formula; symmetry; case; functional; remark; surface energy per unit area [J m⁻²]
Mo6W5V(0 0 1); Immm; slab thickness = 19.9 Å; PET-OMAD-S (machine-learned potential); -; 3.2
In5NiRh4(1 1 0); P4/mmm; slab thickness = 8.8 Å; r²SCAN+rVV10; -; 1.5
Pd8Te; I4/mmm; (100) surface, 8.3 Å film; HSE06 hybrid DFT; doubtful: it includes the strain energy of another functional's geometry; 1.4
NiTaTi2(1 1 0); P4/mmm; slab thickness = 6.3 Å; r2SCAN meta-GGA; -; 2.2